Computed values

LDA gives hexagonal Pt6Ge2Si (space group P-6, hexagonal) a density of states within about 0.2 eV of the Fermi level of 0.209 states/eV per atom.
PBE gives orthorhombic Ru3PtPdNi (space group Pmm2, orthorhombic) a formation energy of 0.17 eV per atom.
PET-OMAD-S (machine-learned potential) gives orthorhombic Sc7YN8 (space group Cmmm, orthorhombic) a lowest optical phonon at the zone centre (negative if imaginary) of 163.3 cm⁻¹.
PBE gives rhombohedral Sc2InAl2N5 (space group R-3m, rhombohedral) (+3% [11-20]/[1-100] shear strain) a mean distance to the nearest neighbour of 2.142 Å, a shortest distance from N to its first shell of neighbours of 2.076 Å and a longest distance from N to its first shell of neighbours of 2.317 Å.